Computed values

Crystal, Case, Functional, Remark, ¹⁷O C_Q [MHz]
reduced-density amorphous InGaZnO₄ (ρ = 5.53 g cm⁻³), "O atom (bonded to 1 In, 1 Ga and 1 Zn; 3.24 Å from the defect) at an O vacancy (charge +2; the missing O was bonded to 2 In and 1 Ga; nearest metals In at 2.4 Å, In at 2.5 Å, Ga at 2.9 Å, Ga at 3.0 Å and Zn at 3.1 Å)", HSE06 on r2SCAN geometries, such values missed their lab check; a learned potential made the glass, 4.97